First-principles data

- ScPtGaAl, (110) film, about 12 Å thick (on the ordered crystal's own axes): HSE12s density of states within about 0.2 eV of the Fermi energy 0.407 states/eV per atom
- tetragonal TiGa (001) surface (space group I41/amd), 9.6 Å film: r2SCAN density of states within about 0.2 eV of the Fermi energy 0.697 states/eV per atom